formula  case  functional  remark  average reaction energy from zero to this coverage [eV]  coverage-averaged reaction energy, 5.6 nm⁻² → this coverage [eV]
wurtzite ZnO(0001), hydroxylated (5.6 bridging OH nm⁻²), after HF uptake of 7.4 nm⁻²  reaction HF(g) → HF(surface, split or whole), lateral cell area of 1.08 nm²  rev-vdW-DF2//r2SCAN+rVV10  not checked against measurements; a rebuilt layer, which a real surface needn't reach; the polar slab has an unscreened field  -1.27  -0.60